{"formula": "bare amorphous HfO2", "case": "reaction [C6H5N]H* + MoCl5 → [C6H5N]MoCl4* + HCl at a full inhibitor layer of aniline (bound by aniline → C6H6N* + H*; 1.7 per nm²), less one molecule per cell,, 1.19 nm² cell, gas at 10 Pa", "xc": "transition-state theory on r²SCAN+rVV10", "remark": "not checked against measurements; an upper limit; one patch of a glass that a learned potential made; other bonds change too; the reference layer relaxed to a lower form; with estimated vibrations", "log10 of the net rate per site in s⁻¹, ignoring competing reactions (250 °C)": 4.1, "log10 of the net rate per site in s⁻¹, ignoring competing reactions (400 °C)": 4.1, "log10 of the net rate per site in s⁻¹, ignoring competing reactions (550 °C)": 4.0}